{"formula": "rhombohedral AlGaNAs", "sg": "R3m, No. 160", "case": "(11-20)-oriented surface, slab thickness = 3.5 Å", "xc": "GGA-PBEsol", "remark": "doubtful: it includes the strain energy of another functional's geometry", "γ_surf [J/m^2]": 0.4}
{"formula": "trigonal BiZnHgBr", "sg": "P3m1, No. 156", "case": "(11-20)-oriented surface, slab thickness = 7.0 Å", "xc": "PET-OMat-S (machine-learned potential)", "γ_surf [J/m^2]": 0.1}
{"formula": "marcasite-type CrSb2", "case": "(010)-oriented surface, slab thickness = 3.4 Å", "xc": "GGA-PBE", "remark": "not the ground state", "γ_surf [J/m^2]": 0.7}
{"formula": "hexagonal K3Sb", "case": "(0001)-oriented surface, slab thickness = 21.4 Å", "xc": "LDA", "remark": "doubtful: it includes the strain energy of another functional's geometry", "γ_surf [J/m^2]": 0.2}
{"formula": "orthorhombic CoFeN", "sg": "Pmn21, No. 31", "case": "(100)-oriented surface, slab thickness = 4.2 Å", "xc": "GGA-PBE", "γ_surf [J/m^2]": 1.6}
{"formula": "cubic AlZnPdSc", "sg": "F-43m, No. 216", "case": "(110)-oriented surface, slab thickness = 11.3 Å", "xc": "GGA-PBE", "γ_surf [J/m^2]": 1.2}
{"formula": "K3PtO2", "sg": "P42/mnm", "case": "(100) surface, 12.5 Å film", "xc": "GGA-PBE", "γ_surf [J/m^2]": 0.5}
{"formula": "cubic Ga3Ti", "sg": "Pm-3m, No. 221", "case": "(111)-oriented surface, slab thickness = 11.4 Å", "xc": "r²SCAN+SOC", "remark": "doubtful: it includes the strain energy of another functional's geometry", "γ_surf [J/m^2]": 0.4}
{"formula": "NiZnGa2", "sg": "P-3m1", "case": "(10-10) surface, 16.7 Å film", "xc": "GGA-PBEsol", "γ_surf [J/m^2]": 1.0}
{"formula": "rhombohedral Ni2LaSi", "sg": "R-3m, No. 166", "case": "(11-20)-oriented surface, slab thickness = 6.0 Å", "xc": "LDA", "γ_surf [J/m^2]": 1.8}
{"formula": "hcp Au", "case": "(0001)-oriented surface, slab thickness = 21.9 Å", "xc": "LDA", "remark": "doubtful: it includes the strain energy of another functional's geometry", "γ_surf [J/m^2]": 1.5, "experiment": "Au (Fm-3m): mean surface energy = 1.41 J/m² (at melting point, in vacuum, zero creep)"}
{"formula": "monoclinic Zn3MgO4", "sg": "Cm, No. 8", "case": "(010)-oriented surface, slab thickness = 6.6 Å", "xc": "rigid-ion Morse (force field)", "γ_surf [J/m^2]": 1.3}